Calculated properties

With HSE06, we obtain for N_O-H complex near the a-Al2O3/a-InGaZn4O7 interface (6.4 Å into the a-InGaZn4O7 from interface 1) (remark: one site in one model; a metastable level; includes a wider rearrangement of the stack; its depth differs with its charge; this method missed its lab check) a trap energy E_T − E_V for the +3/+2 transition, with respect to the a-InGaZn4O7 valence band of 1.38 eV. Calculations on O-deficient site (V_O) with 2 H added, close to the a-HfO2/a-InGaZn4O7 interface (0.6 Å into the a-InGaZn4O7 from interface 1) with r²SCAN (remark: one site in one model; the glass itself may hold the carrier; the passivant doesn't stay bonded at the defect; a nearby site is lower; a lower state of another sort isn't counted; the same calculation in HSE06 missed its lab check) yield a trap energy E_T − E_V for the +4/+2 transition, with respect to the a-InGaZn4O7 valence band of 1.24 eV.